RbCdYBr6 (P312) / r2SCAN+D3(BJ)-ATM / formation energy: -1.9 eV per atom
Ca1 Cu2 Ga4 Y1 (Amm2, #38) / PET-OMat-S (machine-learned potential) / formation energy: -0.4 eV per atom
I6 K2 Na1 Y1 (R3, #146) / PBEsol / calculated band gap: 3.4 eV
Pb2 S3 Sr1 (Immm, #71), with the lattice vectors of Ba₂SrS₃ / HSE06 (remark: without LO-TO splitting) / highest zone-center phonon frequency: 178 cm⁻¹
Au1 F5 Sr1 (P1̄, #2) / GW (G₀W₀@HSE06) / calculated smallest direct gap: 7.267 eV
B3As2Sb (I-4m2), +1% biaxial strain in the (001) plane / PBEsol / calculated smallest direct gap: 0.758 eV
half-Heusler MgPtSb, (110) biaxial strain, ε = -1% / r2SCAN / lowest optical phonon at the zone centre (negative if imaginary): 134.7 cm⁻¹
CdI2-type VI₂, uniaxial strain ∥ [11̄00]: +3% / HSE06+D3 / lattice constant a: 4.188 Å / lattice constant c: 6.812 Å / density: 4.981 g/cm³ / mean distance to the nearest neighbour: 2.855 Å / shortest distance from V to its first shell of neighbours: 2.855 Å / longest distance from V to its first shell of neighbours: 2.886 Å [experimental value: unstrained VI2 (CdI2 type, P-3m1): a = 4.058, c = 6.753 Å, density = 5 g/cm³ (293 K, pyknometry)]
Au1 Ba2 Cu1 (R3m, #160), uniaxial strain ∥ [11̄00]: +1.2% / PET-OMAD-S (machine-learned potential) / volume: 37 Å³ per atom
Ir2 La2 Ni1 (Immm, #71) / HSE06 (remark: without LO-TO splitting) / highest zone-center phonon frequency: 243 cm⁻¹
Cd3 S2 Se1 (P31m, #157) / HSE06 / calculated band gap: 1.9 eV
CdAs2 (I4122), -2.4% uniaxial strain along [110] / PBEsol / lowest optical phonon at the zone centre (negative if imaginary): 48.38 cm⁻¹ / mean lattice thermal conductivity at 300 K: 3.035 W/(m K) / lattice thermal conductivity across the c axis at 300 K: 2.195 W/(m K) / lattice thermal conductivity along the c axis at 300 K: 4.713 W/(m K) / mean lattice thermal conductivity at 300 K with a single isotope of each element: 3.051 W/(m K)
InGa3AlSb5 (Imm2) / r2SCAN / calculated band gap: 0.4 eV
Te1 V2 (I4/mmm, #139) / r2SCAN / density of states within about 0.2 eV of the Fermi level: 1.165 states/eV per atom / mean Fermi velocity: 2.970 10⁵ m/s / Drude plasma energy (mean over directions): 4.747 eV / Drude plasma energy (in the basal plane): 4.914 eV / resistivity times mean free path, ρλ (in the basal plane): 8.558 10⁻¹⁶ Ω m²
Sc2InSe (R3m) / PBEsol / lowest optical phonon at the zone centre (negative if imaginary): 81.91 cm⁻¹ / resistivity from phonons at 300 K (in the basal plane): 46.23 μΩ cm / resistivity from phonons at 300 K (along c): 55.15 μΩ cm / electron-phonon coupling constant λ: 0.439 / electrons' mean free path at 300 K: 4.867 nm
Cu5NiSn3Sb3 (R3) / PET-OMat-S (machine-learned potential) / bulk modulus: 78 GPa
C3 Ge1 Si3 Sn3 (Cm, #8) / PBEsol / formation energy: 0.4 eV per atom
N6 Ta5 Ti1 (Imm2, #44) / PBEsol / density of states within about 0.4 eV of the Fermi level: 0.132 states/eV per atom / shear modulus (Hill average): 191.0 GPa / Young's modulus (Hill average): 478.1 GPa / Poisson's ratio (Hill average): 0.252 / longitudinal speed of sound in a polycrystal: 6.669 km/s / transverse speed of sound in a polycrystal: 3.841 km/s
CaSnSe2 (P4/mmm) / LDA / formation energy: -1.3 eV per atom
L12 Ni3Ge (Pm-3m), +1.6% uniaxial strain along [111] / HSE06 / volume: 11 Å³ per atom
Li1 Sc1 Te2 (P3̄m1, #164) / PBEsol / lowest optical phonon at the zone centre (negative if imaginary): 97.67 cm⁻¹
C2 Ge5 Sn1 (R3m, #160), (0001) biaxial strain, ε = -0.75% / GFN1-xTB (tight binding) / volume: 19 Å³ per atom
SrPdBr6 (R-3m) / HSE06 / calculated smallest direct gap: 1.176 eV
chalcopyrite MgSiSb₂ / HSE06 / density: 4.086 g/cm³ / mean distance to the nearest neighbour: 2.642 Å / lattice constant a: 6.379 Å / lattice constant c: 11.82 Å / mean distance from Si to its 4 nearest neighbours: 2.583 Å
Al3 As3 Ga2 Sb2 (Cm, #8) / HSE06 / volume: 25 Å³ per atom
CsLi2P (R-3m) / PBEsol+D3(BJ) / mean electron effective mass: 0.25 electron masses
Hf2 S4 Se2 Zr1 (P3m1, #156) / r2SCAN+D3(BJ) / lowest optical phonon at the zone centre (negative if imaginary): 19.19 cm⁻¹
S3 Se2 Te1 Ti3 (P3m1, #156) / r2SCAN+D3(BJ) / formation energy: -1.2 eV per atom
InAl2AsSb2 (P3m1) / MS2 (remark: doubtful: it includes the strain energy of another functional's geometry) / formation energy: -0.2 eV per atom
Cd2 S1 Se2 Sn2 Te1 (Pmm2, #25) / PBEsol / volume: 25 Å³ per atom
Al6 Ni1 Zn2 (P6̄2m, #189) / MACE-MPA-0 (machine-learned potential) / lowest optical phonon at the zone centre (negative if imaginary): 86.22 cm⁻¹
Fe5 Ge1 (Cmmm, #65) / r2SCAN / formation energy: 0.0 eV per atom